Simulation summary

At the DFT-PBE level, antiperovskite SnCa3O (+1.5% biaxial strain parallel to (001)) shows a crystal density of 3.659 g/cm³, an average nearest-neighbour interatomic distance of 2.628 Å, a min. O–1NN distance of 2.399 Å, a largest O–ligand distance in the first coordination shell of 2.455 Å and a strain perpendicular to the (001) plane of -0.836 %.
At the DFT-PBE level, tetragonal Al2GaInN4 in I-4 (external pressure of 7.5 GPa) shows a calculated minimum direct band gap of 2.332 eV.